First-principles data

Crystal	Space group	Case	Theory	Remark	E$_{f}$ [eV]
Al$_{2}$Se$_{3}$	Cc	neutral Se vacancy defect (Vac$_{\mathrm{Se}}$) (site 3 of 3), supercell of 30 atoms, under selenium-rich conditions	DFT (r2SCAN)	-	2.77
MoHfN$_{2}$	P$\bar{6}$m2	neutral Mo vacancy defect (Vac$_{\mathrm{Mo}}$), 36-atom cell, μ$_{i}$ = μ$_{i}$(pure element)	DFT-PBE	-	2.07
TiZrPb$_{2}$O$_{6}$	Pm	neutral Ti interstitial (Ti$_{\mathrm{i}}$), 30-atom cell, μ$_{i}$ = μ$_{i}$(pure element)	LAK	doubtful: it includes the strain energy of another functional's geometry	2.67
Mg14SnSb	Amm2	neutral Sb-on-Mg antisite (site 5 of 7), 32-atom cell, from the pure elements	DFT-PBEsol	doubtful	-0.33
Ge$_{3}$Si$_{3}$N$_{8}$	R$\bar{3}$m	neutral Ge vacancy defect (Vac$_{\mathrm{Ge}}$) (4-fold site), 28-atom cell, μ$_{i}$ = μ$_{i}$(pure element)	DFT-PBE	doubtful: it includes the strain energy of another functional's geometry	7.55
pyrite-type GeO$_{2}$	-	neutral O interstitial (O$_{\mathrm{i}}$), supercell of 24 atoms, under oxygen-rich conditions	PBE+D3(BJ)	doubtful: it includes the strain energy of another functional's geometry	4.64
Al$_{4}$GaSb$_{5}$	Imm2	neutral Sb interstitial (Sb$_{\mathrm{i}}$), 30-atom cell, μ$_{i}$ = μ$_{i}$(pure element)	DFT (r2SCAN)	-	3.56
NiPtSi$_{2}$	Pmc2$_{1}$	neutral Ni vacancy defect (Vac$_{\mathrm{Ni}}$), 32-atom cell, μ$_{i}$ = μ$_{i}$(pure element)	AM05	doubtful: it includes the strain energy of another functional's geometry	1.98
Cr$_{2}$Rb$_{3}$Cl$_{9}$	P6$_{3}$/mmc	neutral Rb vacancy defect (Vac$_{\mathrm{Rb}}$) (12-fold site), 28-atom cell, μ$_{i}$ = μ$_{i}$(pure element)	PET-OMat-S (machine-learned potential)	-	4.18
SnLiSc	F$\bar{4}$3m	neutral Sc vacancy defect (Vac$_{\mathrm{Sc}}$), 24-atom cell, μ$_{i}$ = μ$_{i}$(pure element)	MS2	doubtful: it includes the strain energy of another functional's geometry	0.77
WSSe	P-6m2	neutral W vacancy (next to 6 S), 24-atom cell, from the pure elements	DFT (r2SCAN)	doubtful: it includes the strain energy of another functional's geometry	6.31
2H-AlP	-	neutral Al interstitial (Al$_{\mathrm{i}}$), supercell of 36 atoms, under aluminum-rich conditions	SevenNet-l3i5+D3(BJ) (machine-learned potential)	-	1.63
WTaS$_{4}$	P$\bar{6}$m2	neutral W vacancy defect (Vac$_{\mathrm{W}}$), 24-atom cell, μ$_{i}$ = μ$_{i}$(pure element)	PET-MAD-S 1.6 (machine-learned potential)	doubtful: it includes the strain energy of another functional's geometry	5.59
monoclinic Ga$_{2}$Se$_{3}$	-	neutral Ga interstitial (Ga$_{\mathrm{i}}$), supercell of 30 atoms, under selenium-rich conditions	AM05	doubtful: it includes the strain energy of another functional's geometry	3.22
SnGeSi$_{10}$	Cm	neutral Si vacancy defect (Vac$_{\mathrm{Si}}$) (site 2 of 10), 36-atom cell, μ$_{i}$ = μ$_{i}$(pure element)	PET-OMat-S (machine-learned potential)	-	1.83
AgYLiP$_{2}$	P2/m	neutral interstitial N atom (N$_{\mathrm{i}}$), 30-atom cell, μ$_{i}$ = μ$_{i}$(pure element)	DFT-PBEsol	-	0.85
antifluorite Na$_{2}$S	-	neutral S interstitial (S$_{\mathrm{i}}$), supercell of 48 atoms, under sodium-rich conditions	DFT-PBEsol	doubtful: it includes the strain energy of another functional's geometry	3.93
AlInMgO$_{4}$	R3m	neutral In antisite on the Al site (In$_{\mathrm{Al}}$), 28-atom cell, μ$_{i}$ = μ$_{i}$(pure element)	DFT-PBEsol	-	4.25
ZrHf$_{2}$Se$_{6}$	R$\bar{3}$	neutral Zr interstitial (Zr$_{\mathrm{i}}$), 36-atom cell, μ$_{i}$ = μ$_{i}$(pure element)	DFT-PBE	doubtful: it includes the strain energy of another functional's geometry	-0.92
Ga$_{3}$In$_{4}$P$_{6}$As	Cm	neutral In vacancy defect (Vac$_{\mathrm{In}}$) (site 2 of 4), 28-atom cell, μ$_{i}$ = μ$_{i}$(pure element)	PET-OMAD-S (machine-learned potential)	-	4.03
Sn$_{4}$S$_{5}$TeSe$_{2}$	Cm	neutral S vacancy defect (Vac$_{\mathrm{S}}$) (site 4 of 4), 24-atom cell, μ$_{i}$ = μ$_{i}$(pure element)	DFT (r2SCAN)	-	1.58
Mo$_{3}$WGe$_{4}$Si$_{4}$	P4mm	neutral Ge vacancy defect (Vac$_{\mathrm{Ge}}$) (next to 5 Ge, 4 Mo and 1 W), 24-atom cell, μ$_{i}$ = μ$_{i}$(pure element)	DFT (r2SCAN)	-	1.71
alpha-ThSi2-type LaSi2	I41/amd	neutral La vacancy, 30-atom cell, La-rich	r2SCAN+SOC	doubtful: it includes the strain energy of another functional's geometry	3.78
Ba3Sr2Ta2Nb2O15	P3m1	neutral O vacancy (site 2 of 5), 24-atom cell, from the pure elements	SevenNet-l3i5+D3(BJ) (machine-learned potential)	-	6.18